Computed values

Compound  Space group  Functional  Result
Ag3 Al1 Zn7  P3m1  r2SCAN meta-GGA  ρλ along the worst axis 12.4 ×10⁻¹⁶ Ω m²
Ca2 Ga3 Si1 Zn4  P-4m2  r2SCAN meta-GGA  ρλ along the worst axis 21.4 ×10⁻¹⁶ Ω m²
C1 Nb1 Ti1  R-3m  r2SCAN meta-GGA  ρλ along the worst axis 21.5 ×10⁻¹⁶ Ω m²
Os2 Si2 Th1  I4/mmm  r2SCAN meta-GGA  ρλ along the worst axis 20.1 ×10⁻¹⁶ Ω m²
La2GaSn8  P4/mmm  r2SCAN meta-GGA  ρλ along the worst axis 22.8 ×10⁻¹⁶ Ω m²
C1 La1 Y1  Pmmn  r2SCAN+rVV10  ρλ along the worst axis 44.7 ×10⁻¹⁶ Ω m²; current spin polarization -44 %
Al8 Fe4 Np1  I4/mmm  r2SCAN meta-GGA  ρλ along the worst axis 25.4 ×10⁻¹⁶ Ω m²; current spin polarization -3 %
Ag1 Au4 La5  P4/mmm  r2SCAN meta-GGA  ρλ along the worst axis 15.0 ×10⁻¹⁶ Ω m²
Au4 Pd1 Pt4  I4/mmm  r2SCAN meta-GGA  ρλ along the worst axis 8.86 ×10⁻¹⁶ Ω m²
Y3Pd2Au  P21/m  r2SCAN meta-GGA  ρλ along the worst axis 30.9 ×10⁻¹⁶ Ω m²
Ir1 Sc1 Si3  I4mm  r2SCAN meta-GGA  ρλ along the worst axis 20.4 ×10⁻¹⁶ Ω m²
Np1 Sb1 Te4  C2/m  r2SCAN+rVV10  ρλ along the worst axis 78.8 ×10⁻¹⁶ Ω m²
Co1 La2 Mg1 Te1  P4/mmm  r2SCAN+rVV10  ρλ along the worst axis 23.7 ×10⁻¹⁶ Ω m²
La1 Pd1 Pt2  P4/mmm  r2SCAN meta-GGA  ρλ along the worst axis 21.0 ×10⁻¹⁶ Ω m²
BaNp6F25  R-3m  r2SCAN+U  ρλ along the worst axis 262 ×10⁻¹⁶ Ω m²; current spin polarization 100 %
HfNi2B2  I4/mmm  r2SCAN meta-GGA  ρλ along the worst axis 14.5 ×10⁻¹⁶ Ω m²
Pt1 Si3 Y2  Fmmm  r2SCAN meta-GGA  ρλ along the worst axis 27.0 ×10⁻¹⁶ Ω m²
Ni2 Si3 Sr1  Cmcm  r2SCAN meta-GGA  ρλ along the worst axis 58.4 ×10⁻¹⁶ Ω m²
Sr2Pd3AgGa4  P-4m2  r2SCAN meta-GGA  ρλ along the worst axis 22.9 ×10⁻¹⁶ Ω m²
LaMg2Au4In  R-3m  r2SCAN meta-GGA  ρλ along the worst axis 24.4 ×10⁻¹⁶ Ω m²
Ga4 Pd1 Rh3  Pmmm  r2SCAN meta-GGA  ρλ along the worst axis 14.7 ×10⁻¹⁶ Ω m²
Co2 Ga1 In1  P4/mmm  r2SCAN meta-GGA  ρλ along the worst axis 20.7 ×10⁻¹⁶ Ω m²
Rh4 V1 Zn3  Pmmm  r2SCAN meta-GGA  ρλ along the worst axis 26.1 ×10⁻¹⁶ Ω m²; current spin polarization -6 %
Y3HfSb5  P63/mcm  r2SCAN+rVV10  ρλ along the worst axis 50.7 ×10⁻¹⁶ Ω m²